Simulation summary

When the (10-14) surface of Ag4InP10 (R3m) (ending in 3 P over In and, on the other side, ending in 3 P over Ag) is calculated with DFT-r2SCAN, the mean surface energy is 0.58 J/m² and the mean tensile surface stress averaged over directions is -0.4 N/m.

When interstitial H in Rb4ThMo4O16 (C2/c) is calculated with DFT-HSE06, the transition level above valence band (+1/0) is 4.14 eV and the transition level below conduction band (+1/0) is 1.01 eV.